{"compound": "bare α-Al2O3(0001)", "system": "ordered monolayer of the sulfonic acid C12H26O3S (R-SO3H → RSO3* + H*, R = dodecyl, H* on a surface anion), 3.41 molecules per nm², 2 per cell", "method": "BEEF-vdW on rev-vdW-DF2 geometries", "remark": "not checked against measurements", "monolayer formation energy per molecule from the uncoated substrate and the vapor (negative values favorable) [eV]": -3.56}
{"compound": "bare Ni(111)", "system": "ordered monolayer of the thiol C2H6S (R-SH → RS* + ½ H2, R = ethyl), 5.5 molecules per nm², 2 per cell", "method": "BEEF-vdW on rev-vdW-DF2 geometries", "remark": "not checked against measurements", "monolayer formation energy per molecule from the uncoated substrate and the vapor (negative values favorable) [eV]": -1.27, "bare-substrate work function [eV]": 5.28}
{"compound": "bare Ag(111) surface", "system": "ordered monolayer of the phosphonic acid C10H6F17O3P (R-PO(OH)2 → RPO3H* + ½ H2, R = 1H,1H,2H,2H-perfluorodecyl), 2.78 molecules per square nanometre, with 1 in the computational cell", "method": "optB88-vdW on rev-vdW-DF2 geometries", "remark": "not checked against measurements", "monolayer formation energy per molecule from the uncoated substrate and the vapor (negative values favorable) [eV]": -2.32}
{"compound": "bare Au(111) surface", "system": "ordered monolayer of the thiol C10H5F17S (R-SH → RS* + ½ H2, R = 1H,1H,2H,2H-perfluorodecyl), 2.75 molecules per square nanometre, with 1 in the computational cell", "method": "BEEF-vdW on rev-vdW-DF2 geometries", "remark": "not checked against measurements; without the metal adatoms that real thiolates bind; without the herringbone reconstruction", "monolayer formation energy per molecule from the uncoated substrate and the vapor (negative values favorable) [eV]": -0.90}
{"compound": "bare Cu(111) surface", "system": "ordered monolayer of the phosphonic acid C10H6F17O3P (R-PO(OH)2 → RPO3H* + ½ H2, R = 1H,1H,2H,2H-perfluorodecyl), 3.64 molecules per square nanometre, with 2 in the computational cell", "method": "optB88-vdW on rev-vdW-DF2 geometries", "remark": "not checked against measurements", "monolayer formation energy per molecule from the uncoated substrate and the vapor (negative values favorable) [eV]": -2.59}
{"compound": "bare Mo(110) surface", "system": "ordered monolayer of the alkyne C6H10 (R-C≡CH → RCC* + ½ H2, R = butyl), 4.09 molecules per square nanometre, with 2 in the computational cell", "method": "optB88-vdW on rev-vdW-DF2 geometries", "remark": "not checked against measurements", "monolayer formation energy per molecule from the uncoated substrate and the vapor (negative values favorable) [eV]": -3.56}
{"compound": "bare monoclinic HfO2(-111)", "system": "ordered monolayer of the carboxylic acid C12H22O2 (R-COOH → RCOO* + H*, R = undec-10-enyl, H* on a surface anion), 2.29 molecules per nm², 1 per cell", "method": "r2SCAN+rVV10 on rev-vdW-DF2 geometries", "remark": "not checked against measurements", "monolayer formation energy per molecule from the uncoated substrate and the vapor (negative values favorable) [eV]": -3.60}
{"compound": "bare rutile TiO2(110)", "system": "ordered monolayer of the thiol C4H10S (R-SH → RS* + H*, R = butyl, H* on a surface anion), 3.49 molecules per nm², 2 per cell", "method": "rev-vdW-DF2", "remark": "not checked against measurements; sensitive to the slab's thickness; protons moved, so the layer isn't quite the equation's product", "monolayer formation energy per molecule from the uncoated substrate and the vapor (negative values favorable) [eV]": -1.17, "area-normalised energy of reaction between the uncoated substrate and the vapour (negative when exothermic) [eV/nm²]": -4.1}
{"compound": "β-Si3N4(0001) terminated with 6.0 OH nm⁻² and 6.0 NH nm⁻²", "system": "ordered monolayer of the silanetriol C2H8O3Si (O-H* + R-Si(OH)3 → O-Si(OH)2R* + H2O, R = ethyl), 4 molecules per square nanometre, with 2 in the computational cell", "method": "optB88-vdW on rev-vdW-DF2 geometries", "remark": "not checked against measurements; the silanes aren't cross-linked", "monolayer formation energy per molecule from the uncoated substrate and the vapor (negative values favorable) [eV]": -0.83}
{"compound": "adsorbate-free TiN(100)", "system": "ordered monolayer of the phosphonic acid C12H27O3P (R-PO(OH)2 → RPO3* + H2, R = dodecyl), 3.2 molecules per square nanometre, with 2 in the computational cell", "method": "BEEF-vdW on rev-vdW-DF2 geometries", "remark": "not checked against measurements", "monolayer formation energy per molecule from the uncoated substrate and the vapor (negative values favorable) [eV]": -3.55, "bare-substrate work function [eV]": 3.14}
{"compound": "clean (001) surface of monoclinic WO3", "system": "ordered monolayer of the thiol C8H18S (R-SH → RS* + H*, R = octyl, H* on a surface anion), 1.84 molecules per square nanometre, with 1 in the computational cell", "method": "r2SCAN+rVV10 on rev-vdW-DF2 geometries", "remark": "not checked against measurements; protons moved, so the layer isn't quite the equation's product", "monolayer formation energy per molecule from the uncoated substrate and the vapor (negative values favorable) [eV]": -1.54}
{"compound": "bare Co(0001) surface", "system": "ordered monolayer of the carboxylic acid C7H6O2 (R-COOH → RCOO* + ½ H2, R = phenyl), 3.81 molecules per square nanometre, with 2 in the computational cell", "method": "r2SCAN+rVV10 on rev-vdW-DF2 geometries", "remark": "not checked against measurements", "monolayer formation energy per molecule from the uncoated substrate and the vapor (negative values favorable) [eV]": -1.42, "bare-substrate work function [eV]": 5.12}
{"compound": "H-capped Si(111) (every first-layer Si bearing a single H)", "system": "ordered monolayer of the alkene C14H28 (Si-H* + R-CH=CH2 → Si-CH2CH2R*, R = dodecyl), 3.13 molecules per square nanometre, with 2 in the computational cell", "method": "BEEF-vdW on rev-vdW-DF2 geometries", "remark": "not checked against measurements", "monolayer formation energy per molecule from the uncoated substrate and the vapor (negative values favorable) [eV]": -1.91}
{"compound": "adsorbate-free Cu2O(111)", "system": "ordered monolayer of the phosphonic acid C6H2F5O3P (R-PO(OH)2 → RPO3H* + H*, R = pentafluorophenyl, H* on a surface anion), 3.23 molecules per square nanometre, with 2 in the computational cell", "method": "BEEF-vdW on rev-vdW-DF2 geometries", "remark": "not checked against measurements; a non-stoichiometric surface may be more stable; includes a rearrangement of the surface", "monolayer formation energy per molecule from the uncoated substrate and the vapor (negative values favorable) [eV]": -2.43}
{"compound": "α-quartz SiO2(0001) with 9.7 geminal silanols per nm²", "system": "ordered monolayer of the aminosilane C16H21NSi (O-H* + R-SiMe2(NMe2) → O-SiMe2R* + HNMe2, R = biphenyl-4-yl), 3.25 molecules per nm², 2 per cell", "method": "rev-vdW-DF2", "remark": "not checked against measurements", "monolayer formation energy per molecule from the uncoated substrate and the vapor (negative values favorable) [eV]": -0.44, "area-normalised energy of reaction between the uncoated substrate and the vapour (negative when exothermic) [eV/nm²]": -1.4}
{"compound": "clean (-111) surface of monoclinic ZrO2", "system": "ordered monolayer of the amine C8H19N (R-NH2 → RNH2*, R = octyl), 2.25 molecules per square nanometre, with 1 in the computational cell", "method": "rev-vdW-DF2", "remark": "not checked against measurements", "monolayer formation energy per molecule from the uncoated substrate and the vapor (negative values favorable) [eV]": -1.91, "area-normalised energy of reaction between the uncoated substrate and the vapour (negative when exothermic) [eV/nm²]": -4.3}
{"compound": "bare Ta(110) surface", "system": "ordered monolayer of the phosphonic acid C18H39O3P (R-PO(OH)2 → RPO3H* + ½ H2, R = octadecyl), 3.72 molecules per square nanometre, with 2 in the computational cell", "method": "r2SCAN+rVV10 on rev-vdW-DF2 geometries", "remark": "not checked against measurements", "monolayer formation energy per molecule from the uncoated substrate and the vapor (negative values favorable) [eV]": -4.91, "bare-substrate work function [eV]": 5.00}
{"compound": "bare Ru(0001) surface", "system": "ordered monolayer of the thiol C11H22S (R-SH → RS* + ½ H2, R = undec-10-enyl), 5.29 molecules per square nanometre, with 1 in the computational cell", "method": "r2SCAN+rVV10 on rev-vdW-DF2 geometries", "remark": "not checked against measurements", "monolayer formation energy per molecule from the uncoated substrate and the vapor (negative values favorable) [eV]": -3.09, "bare-substrate work function [eV]": 5.16}
{"compound": "bare W(110) surface", "system": "ordered monolayer of the sulfonic acid C4H10O3S (R-SO3H → RSO3* + ½ H2, R = butyl), 3.54 molecules per square nanometre, with 1 in the computational cell", "method": "rev-vdW-DF2", "remark": "not checked against measurements", "monolayer formation energy per molecule from the uncoated substrate and the vapor (negative values favorable) [eV]": -2.65, "area-normalised energy of reaction between the uncoated substrate and the vapour (negative when exothermic) [eV/nm²]": -9.4, "bare-substrate work function [eV]": 5.11}